DFT results

Formula, Space group, Case, Method, Remark, Result
the gas-phase dissociation AsH(tBu)⁻ → AsH + tBu⁻, -, -, ωB97M-V//ωB97X-D3(BJ), not checked against measurements, dissociation energy at 0 K 3.44 eV
a-SiO2 slab with 4.1 surface OH per nm², -, "reaction [C2H3O2]* + Ru(EtCp)(dmpd) → dmpd* + [C2H3O2]Ru(EtCp)* (Ru(EtCp)(dmpd) = (2,4-dimethylpentadienyl)(ethylcyclopentadienyl)ruthenium) at a full inhibitor layer of acetic acid (bound by AcOH + OH* → C2H3O2* + H2O; 3.4 per nm²), simulation cell cross-section 1.45 nm²", HSE06-D3(BJ)//r2SCAN+rVV10, "not checked against measurements; a higher saddle may lie on the way; from a constrained structure, not a true saddle; one patch of a glass that a learned potential made; the slab has a lower form", transition-state energy referenced to the reactants at infinite separation 2.36 eV
surface reaction IrH(PF3)4_ads → Ir(PF3)4_ads + H_ads on single-crystal Ir(111), -, -, harmonic transition-state theory on RPBE//rev-vdW-DF2, "no saddle, as the path falls straight to the products; further bonds break past the saddle", "lg(k_rev/s⁻¹) at 300 °C, site-normalised, unit coverages 10.8; log10 of the reactive sticking coefficient at 300 °C -18.9"
gaseous RhBr, -, name: rhodium monobromide, r2SCAN-D4//ωB97X-D3(BJ), "not checked against measurements; includes a large, rough spin-orbit shift", ionisation energy (vertical) 8.59 eV; adiabatic ionisation potential (AIP) 8.55 eV
bare α-Al2O3 (0001) substrate, -, "surface O atom (bonded to 3 Al, and to W of the adsorbate; 0.1 Å below the adsorbate-free surface's top heavy atom) beside intact adsorbed W(NtBu)2(NMe2)2, adsorbate coverage of 0.73 per nm²", r2SCAN+rVV10, -, smallest bond length d(O–Al) 1.76 Å; distance from O to its farthest bonded Al neighbor 1.89 Å; O–W bond length to the adsorbate 2.66 Å
amorphous InGaZnO4 of low density (4.75 g/cm³), -, "O atom (bonded to 3 In and 1 Ga; 3.12 Å from the defect) at an O vacancy (charge 0; the missing O was bonded to 1 In, 1 Ga and 1 Zn; nearest metals In at 1.6 Å, Ga at 1.7 Å, Zn at 1.8 Å, In at 3.7 Å and Zn at 4.0 Å)", LAK on r2SCAN geometries, such values missed their lab check; a learned potential made the glass, C_Q (e²qQ/h) of ¹⁷O -2.82 MHz
monoclinic hafnium oxide, -, "In interstitial (In_{i}), at the global minimum of its migration energy profile", DFT-PBEsol, a rival form or path lies close; not checked against measurements, "ΔV_rel (q = +3, E_F = E_V) 12.9 Å3; ΔV_rel (q = +3, E_F = E_C) 17.4 Å3"
gas-phase reaction PdCp(allyl) + H2O → Pd(allyl)(OH) + CpH, -, -, PBE0-D3(BJ), not checked against measurements, "heat of reaction at 298 K (ΔH, negative if exothermic) 133.0 kJ/mol; entropy of reaction at 298 K and 1 bar 32 J/(mol K)"
the reaction WCl5* + B* → WCl4* + BCl* on W(110), -, -, optB88-vdW//rev-vdW-DF2, "the same calculation in rev-vdW-DF2 missed its lab check; the barrier may be far too high, as the path may not begin at the reactant's lowest pose; only an estimate, as no saddle converged", barrier height from the separately adsorbed reactants 0.51 eV
aqueous-phase conversion of [Cu(HSO4)(H2O)5]⁺ to [Cu(SO4)(H2O)5] with release of H⁺, -, "ligand, in any protonation state: sulfate", ωB97M-V/SMD//B3LYP-D4 with 12 explicit outer waters, this method missed its lab check; the method's mean absolute error on like measurements is 1.6 log units, acid ionization constant (pK_a) at 25 °C -2.5; standard molar Gibbs energy of reaction at 25 °C -14.5 kJ/mol
aluminum nitride, "P63mc, hexagonal", "Sn_Al at the PSF on the (11-20) plane, 1/2[1-101] shift, net charge +1 in units of the elementary charge", HSE06 on r2SCAN geometries, not checked against measurements, "E_seg at the site nearest the fault plane, negative for binding -0.050 eV"
cubic diamond (carbon), -, "substitutional O (OC), q = -2, no scattering by free electrons or holes", HSE06 (partly with r2SCAN force constants) + T-matrix and Boltzmann transport, "the same calculation in r2SCAN missed its lab check on dopants that give free carriers; from a small supercell, whose images affect the defect strongly", κ_lat(300 K) at a defect concentration of 1×10¹⁷ cm⁻³ 2600 W/(m K); 300 K lattice thermal conductivity at a defect density of 1E18 cm-3 2450 W/(m K); lattice thermal conductivity (LTC) with 1 × 10^19 defects/cm^3 at T = 300 K 1720 W/(m K); κ_latt(300 K) at a defect concentration of 1×10²⁰ cm⁻³ 739 W/(m K); lattice thermal conductivity (LTC) with 1 × 10^21 defects/cm^3 at T = 300 K 276 W/(m K)
CH3NC(CH3)NCH2 on the Sc/Si-terminated ScSi(010) surface (c < a < b setting), -, -, rev-vdW-DF2, the program warned about an electronic state, nearest surface Sc distance from adsorbate C 2.43 Å; nearest surface Sc distance from adsorbate N 2.12 Å; longest intra-adsorbate C-N bond length 1.46 Å; C-C bond length of the adsorbed species 1.51 Å
amorphous In-Ga oxide (In:Ga = 1:1), -, "Ga atom (bonded to 5 O; 3.28 Å from the defect) at an O vacancy (charge +2; the missing O was bonded to 2 In and 1 Ga; nearest metals In at 2.1 Å, In at 2.7 Å, Ga at 3.0 Å, Ga at 3.1 Å and Ga at 3.2 Å)", DFT-r2SCAN, such values missed their lab check; a learned potential made the glass; includes a lasting rearrangement of the glass, nuclear quadrupole coupling constant C_Q of ⁷¹Ga -8.8 MHz; quadrupole asymmetry parameter η 0.86
Si2N2O, Cmc21, "F on O's site next to a vacancy of N, charge +1, spin 1/2, about C1 symmetry, nucleus: Si with 1 O at 1.60 Å and 2 N at 1.70 to 1.73 Å, 3.2 Å from the atom with the most spin", DD-PBE0 on HSE06 geometries, this charge is never the stable one, net spin within the atom's Voronoi cell 0.241 electrons
the reaction SiI* + H* → HI* + Si* on Si-terminated NiSi2(111), -, -, rev-vdW-DF2, not checked against measurements, ΔE_r (each adsorbed species calculated separately) 0.98 eV